Simulation summary

## Ge, Si_Ge-Bi_Ge complex, experimental lattice constants, q = +1
r²SCAN results
average Bader charge of 3 Ge atoms 3.0 Å from the defect center: -0.08 e
average Bader charge of 3 Ge atoms 3.4 Å from the defect center: -0.01 e
average Bader charge of 6 Ge atoms 4.1 Å from the defect center: 0.01 e
average Bader charge of 3 Ge atoms 5.0 Å from the defect center: 0.00 e

## clean (10-10) facet of GaN, ordered monolayer of the carboxylic acid C12H22O2 (R-COOH → RCOO* + H*, R = undec-10-enyl, H* on a surface anion), coverage 2.43 molecules nm⁻², 2 per surface cell
rev-vdW-DF2 results
remark: not checked against measurements
per-molecule reaction energy ΔEr (from the uncoated surface and gaseous reactant, ΔEr < 0 favorable): -4.11 eV
reaction energy per unit area relative to the uncoated surface and gas-phase molecules (negative = favorable): -10.0 eV/nm²

## hydroxylated monoclinic HfO2(-111), with 2.3 terminal OH and 2.3 bridging OH per nm², N atom (in C4H12N2Zr; bonded to 2 C and Zr) of the adsorbed product of the step O-H* + O-Zr(NMe2)3* → (O)2Zr(NMe2)2* + HNMe2 (earlier: Zr(NMe2)4 binds at O-H and loses NMe2 as HNMe2), coverage 0.76 per nm²
r2SCAN on r2SCAN+rVV10 geometries results
remark: the product may have lower forms
atoms-in-molecules (AIM) charge on N in the ground state: -1.31 e
final-state Bader charge of N, including the core-hole charge: -1.20 e
Bader electron gain ΔN of the adsorbate in response to core ionization (overestimates the transferred charge): 0.23

## pristine Cu(110), ordered monolayer of the amine C4H11N (R-NH2 → RNH2*, R = butyl), coverage 5.58 molecules nm⁻², 1 per surface cell
rev-vdW-DF2 results
remark: this kind of calculation missed its lab check; such tilts were far too large
cant angle of the chains from the surface normal: 8 degrees

## the reaction CH3CH(CH3)OH* → CH3CH(CH2)OH* + H* on Mo(110) precovered with 5.3 Br per nm², 1.12 nm² cell
RPBE//rev-vdW-DF2 results
remark: the layer rearranges into a higher form than its reference, and a lower one may exist; the reactant is unbound in this method, so this means little
forward barrier Ea,fwd, referenced to the adsorbed reactant: 1.19 eV

## α-cristobalite SiO2(101) surface with 4.9 single silanol groups per nm², band of the O-C stretch of CH3 bonded to O (the lower in wavenumber of 2 such; one mode per cell) at the reacting site after the step O-Hf(OMe)3* → O-HfH(OMe)2* + H2C=O (earlier: Hf(OMe)4 monomer binds at O-H and loses OMe as MeOH), computational cell 1.6 nm² in area
rev-vdW-DF2 results
remark: the product may have lower forms
average interatomic distance in the bonds that stretch: 1.437 Å

## interstitial N in the subsurface of ferromagnetic Co(0001), 10.5 N/nm² adlayer (5 per cell), weakest-bound atom placed in its most stable position 2.15 to 4.3 Å beneath the surface, all others adsorbed
BEEF-vdW on rescaled rev-vdW-DF2 geometries results
remark: the same calculation in rev-vdW-DF2 missed its lab check on pure metals
energy relative to adsorbed N: -0.03 eV

## Al-doped orthorhombic Pbcn HfO2 with 12.5% of cation sites doped and charge-compensating O vacancies on 3.12% of O sites, in-plane lattice fixed to the polar phase's (001) plane at -2% biaxial strain, most stable orientation of this phase, one Hf28Al4O62 special quasirandom structure
r2SCAN+rVV10 results
remark: not checked against measurements
shortest pseudocubic lattice parameter: 4.874 Å
middle pseudocubic lattice parameter: 5.143 Å
longest pseudocubic lattice constant: 5.621 Å

## GeS2 in the amorphous state, reaction Ge-S + H2S → Ge-SH + H-S of one molecule with one Ge-S bond, attack at the Ge of one GeS2 unit, 2.42 Å bond picked for low final-state energy, leaving S shared by 2 Ge with a bridging angle of 89°
transition-state theory on r2SCAN+rVV10 results
remark: not checked against measurements; a learned potential made the glass; may be several orders of magnitude too high; leaves out any barrier to the bond's final parting; no tunnelling or back reaction
log10 of the first-order rate constant in s⁻¹ at 25 °C for a molecule adjacent to the bond: 7.5
log₁₀ of the pseudo-first-order rate constant per bond in s⁻¹, in equilibrium with gas at 1 bar and 25 °C: -9.1

## reactant complex of the gas-phase protolysis MoCp2Cl2 + HCOOH → Mo(HCOO)Cp2Cl + HCl, in the singlet electronic state
ωB97X-D3(BJ) results
entropy relative to the separated reactants at 298 K and 1 bar: -165.1 J/(mol K)
overall charge on the first reactant's atoms by Hirshfeld (stockholder) partitioning: 0.08 e

## hydroxylated α-Al2O3(0001) (15.3 bridging OH/nm²), N atom (in a molecule with no bond to the surface; bonded to C and N; accepting 2 H bonds from O) of intact adsorbed 1,2,4-triazole, adsorbate coverage of 0.73 per nm²
r2SCAN ΔSCF on r2SCAN+rVV10 geometries results
remark: not checked against measurements
core-level N 1s binding-energy shift (relative to N bonded to C and N in gaseous triazole): -1.39 eV
initial-state part of the N 1s shift (relative to N bonded to C and N in gaseous triazole): -0.35 eV
final-state (screening) part of the N 1s shift (relative to N bonded to C and N in gaseous triazole): -1.04 eV

## Ga2O3 in the amorphous state, Ga atom (bonded to 4 O; 2.76 Å from the defect) at an O vacancy with one H 2.1 Å away (charge -1; as H on metal; the missing O was bonded to 3 Ga; the metals nearest to the vacant site are Ga at 1.4 Å, Ga at 1.6 Å, Ga at 2.2 Å, Ga at 3.2 Å and Ga at 3.6 Å)
LAK on r2SCAN geometries results
remark: such values missed their lab check; a learned potential made the glass; metals trap two of the electrons; the sign means little, as η is near 1
C_Q (e²qQ/h) of ⁷¹Ga: 19.0 MHz

## supported Ag cluster (6 atoms) on clean TiO2(110) in the rutile structure, no chemical reaction with the support
rev-vdW-DF2 results
remark: the same calculation in r2SCAN+rVV10 missed its lab check; depends on the slab's thickness
energy difference between heaped or upright and flat-lying structures (former minus latter): -0.27 eV

## D1a WNi4
PBEsol + Boltzmann transport results
remark: the same calculation in r2SCAN missed its lab check
a-axis phonon-limited resistivity at 373 K: 40.9 μΩ cm
electrical resistivity due to phonon scattering at 373 K, current along c: 25.0 μΩ cm
orientationally averaged phonon-limited resistivity at 373 K: 33.8 μΩ cm

## reaction HfCp2* → Hf(Cp)* + (Cp)* on Hf/N-terminated HfN(100)
RPBE//rev-vdW-DF2 results
remark: this method puts whole depositions too far uphill
ΔrE for separately adsorbed species: -0.15 eV

## hexagonal La2O3 (P-3m1), N_O-F_O complex, charge -1, spin 1/2, on the O site with 6 La at a mean 2.73 Å and the O site with 4 La at a mean 2.39 Å, about Cs symmetry, nucleus: La with 1 N at 2.33 Å, 5 O at 2.35 to 2.89 Å and 1 F at 2.82 Å, 3.73 Å from the atom with the most spin, mean of 2 alike
r2SCAN on HSE06 geometries results
remark: this charge is never the stable one; the defect's images may have set the spin's place
spin density integrated over the atom's Voronoi cell: 0.044 electrons

## CHCHCO* dissociation to CHCHC* + O* at the (100) surface of iridium
r2SCAN+rVV10//rev-vdW-DF2 results
remark: the same calculation in rev-vdW-DF2 missed its lab check
forward barrier Ea,fwd, referenced to the adsorbed reactant: 0.92 eV

## Zr in place of one N atom 4.8 Å below the N-terminated ε-TaN(10-11) surface, Zr relaxes off the site
BEEF-vdW on rescaled rev-vdW-DF2 geometries results
remark: the same calculation in rev-vdW-DF2 missed its lab check on pure metals; metastable, as a structure with a displaced host atom lies over 1 eV lower
E_f(Zr_N) with μ_Zr from bulk Zr and μ_N = E(NH3, g) − 3/2 E(H2): 10.41 eV

## In-Ga-Zn oxide (amorphous, 1:3:6 metal atomic ratio), Zn atom (bonded to 4 O; 3.68 Å from the defect) at an O vacancy holding one H (charge -1; as H on metal; the missing O was bonded to 1 Ga and 3 Zn; nearest metals Zn at 1.5 Å, Ga at 1.7 Å, Zn at 2.0 Å, Zn at 2.3 Å and Ga at 3.5 Å)
LAK on r2SCAN geometries results
remark: such values missed their lab check; a learned potential made the glass; metals trap two of the electrons, and in HSE06 such forms are almost never as stable as charge +1
⁶⁷Zn quadrupole coupling C_Q (eQV_zz/h): 28.5 MHz

## B in the Si dangling-bond site backed by two Si and one O, near the interface between HfSiO4 and Si(001), d = 0.7 Å into Si, interface 1: upper Si(001)/HfSiO4
HSE results
remark: one site in one model; one charge is only metastable; includes a wider rearrangement of the stack; the carrier is trapped on other atoms nearby; this method missed its lab check
(+2/+1) charge transition level above the Si VBM: -0.03 eV

## amorphous InGaZnO4 with 6.9 OH/nm², band of the antisymmetric C-H stretch of CH3 bonded to C (4 modes per cell) at the reacting site before the step O-H* + O-SiH2(NEt2)* → (O)2SiH2* + HNEt2 (earlier: SiH2(NEt2)2 binds at O-H and loses NEt2 as HNEt2), computational cell 1.2 nm² in area
rev-vdW-DF2 results
remark: one small patch, and a learned potential made the glass
average interatomic distance in the bonds that stretch: 1.102 Å

## gaseous TiCpMe3, name: (cyclopentadienyl)trimethyltitanium
G0W0@ωB97X-D3(BJ)//ωB97X-D3(BJ) results
remark: not checked against measurements
negative of the energy of occupied level 1 relative to vacuum, counted from the highest, degenerate levels grouped: 9.2 eV
negative of the energy of occupied level 2 relative to vacuum, counted from the highest, degenerate levels grouped: 9.3 eV
negative of the energy of occupied level 3 relative to vacuum, counted from the highest, degenerate levels grouped: 9.5 eV
negative of the energy of occupied level 4 relative to vacuum, counted from the highest, degenerate levels grouped: 13.1 eV
negative of the energy of occupied level 5 relative to vacuum, counted from the highest, degenerate levels grouped: 13.3 eV
negative of the energy of occupied level 6 relative to vacuum, counted from the highest, degenerate levels grouped: 13.5 eV

## amorphous In-Ga oxide (In:Ga = 3:1), H atom (of a hydroxyl; nearest O at 0.986 and 2.05 Å; its O has Ga at 1.97 Å (which has 4 O), In at 2.34 Å (5 O), In at 2.64 Å (6 O)) at an O vacancy holding two H (charge +2; as one H on metal and a hydroxyl; the missing O was bonded to 2 In and 2 Ga; nearest metals Ga at 1.8 Å, In at 2.4 Å, Ga at 2.4 Å, In at 2.4 Å and Ga at 3.4 Å)
r²SCAN results
remark: such values missed their lab check, which had only other elements; a learned potential made the glass
nuclear quadrupole coupling constant C_Q of ²H: 0.237 MHz
EFG asymmetry parameter η: 0.06

## Si, Fe_i-Au_Si complex, charge +1, spin 1, about Cs symmetry, nucleus: Si with 3 Si at 2.36 to 2.38 Å, 1 Au at 2.49 Å and 1 Fe at 2.57 Å, 2.57 Å from the atom with the most spin, mean of 2 alike
r2SCAN on HSE06 geometries results
remark: may be spin-contaminated
spin density integrated over the atom's Voronoi cell: -0.043 electrons